Calculated properties

- amorphous InGaZnO$_4$ generated with a cooling rate of 270 K/ps, In atom (with a share of the trapped electrons; neighbours O at 2.15, 2.19, 2.33 and 2.42 Å; nearest metal Zn at 2.72 Å; 2.77 Å from the defect) at an O vacancy holding one H (charge -1; as H on metal; the missing O was bonded to 2 In and 2 Ga; nearest metals Ga at 2.1 Å, In at 2.4 Å, Ga at 2.4 Å, In at 2.8 Å and In at 3.2 Å): HSE06 on r²SCAN geometries (remark: such values missed their lab check, which had only other elements; a learned potential made the glass; it may ionize in a larger cell; metals trap two of the electrons, and in HSE06 such forms are almost never as stable as charge +1; includes a lasting rearrangement of the glass) ¹¹⁵In NQCC (C_Q) -239 MHz, η (EFG) 0.82
- Mo(CH$_3$) on Mo(110): RPBE//rev-vdW-DF2 (remark: the same calculation in rev-vdW-DF2 missed its lab check) reaction energy of formation from solid molybdenum, gaseous CH$_4$ and gaseous H$_2$ 1.67 eV
- OH + bare siloxane-terminated α-quartz SiO$_2$(0001) system, coverage 0.70 per nm², intact: ωB97M-V//r²SCAN+rVV10 (remark: not checked against measurements; a bond of the surface opens) adsorption energy (negative if bound) -0.90 eV
- beta-Si$_3$N$_4$, Pt$_{i}$, net spin 1 μB at charge -1 and 0 μB at charge -2: HISS (remark: one charge is never the lowest (negative U); this method missed its lab check) (-/2-) defect level above the top of the valence band 4.77 eV, (-/2-) defect level below the bottom of the conduction band 1.85 eV
- 2×1-reconstructed Si(001) with rebonded SB steps, otherwise H-terminated, reaction Si3H8(g) → Si2H5* + SiH3* (dissociative adsorption) at two neighbouring rebonded atoms at a step's foot (bare Si and bare Si), 4.73 nm² cell: rev-vdW-DF2//r²SCAN+rVV10 (remark: r2SCAN+rVV10 missed its lab check on barriers; a barrierless path may exist) E$_a$ (relative to the adsorbed state) 0.08 eV, energy of the transition state above the separated reactants -0.51 eV, energy barrier of the reverse step 2.32 eV, energetic span δE, max(E$_j$ − E$_i$) with state j after state i 0.08 eV
- monoclinic HfO$_2$, Te$_{O}$, in its lowest form at each charge: r²SCAN (remark: not checked against measurements) ΔV$_{rel}$ (q = +2, E$_F$ = E$_V$) 14.5 Å3, relaxation volume at charge +2, Fermi level at the bottom of the conduction band 16.2 Å3, linear strain dependence of the formation energy under in-plane biaxial tension on (001), defect charge +2, Fermi level pinned at the valence band edge -381 meV/%, formation energy strain slope, uniaxial tension ∥ [100], q = +2, E$_F$ − E$_{VBM}$ = 0 -74 meV/%
- wurtzite AlN with 16.7% Mg and 8.33% Ta on the cation sublattice, (0001) film at -3% biaxial strain, one quasi-random Al36Mg8Ta4N48 cell, single domain: r²SCAN+rVV10 (remark: not checked against measurements) e33 piezoelectric coefficient 1.14 C/m2, e31 piezoelectric coefficient -0.72 C/m2, e15 piezoelectric coefficient -0.50 C/m2, effective piezoelectric stress coefficient e$_{31}$,f of a clamped film -1.09 C/m2
- Ir(C2H4)2Cp adsorbed on Ir(211): rev-vdW-DF2 (remark: this method missed its lab check; some starts fell apart, so it may be short-lived) formation energy (against Ir(C2H4)2Cp(g)) -3.67 eV, reaction energy of formation from solid iridium, gaseous CH$_4$ and gaseous H$_2$ 7.12 eV
- a single Ru adatom on Cu(100) with Zn in a quarter of its top layer: transition-state theory on r²SCAN+rVV10 (remark: not checked against measurements; the added element's arrangement is assumed; the prefactor is assumed, and may be tenfold off) exchange frequency per pathway with a surface atom at 25 °C 0.90 s⁻¹, exchange frequency per pathway with a surface atom at 100 °C 310 s⁻¹, exchange frequency per pathway with a surface atom at 250 °C 240000 s⁻¹, exchange frequency per pathway with a surface atom at 400 °C 9.8e+06 s⁻¹
- Ru(0001)-(2×2)-O surface (0.25 ML, hcp sites), reaction Hf(NMe2)4 → Hf(NMe2)3* + NMe2* (dissociative adsorption), 1.01 nm² cell: r²SCAN+rVV10 (remark: not checked against measurements) adsorption energy before reaction (negative if bound) -3.22 eV, reaction energy ΔE, separated reactants → product -3.06 eV, reaction energy relative to the separated reactants, product at the best site found -3.55 eV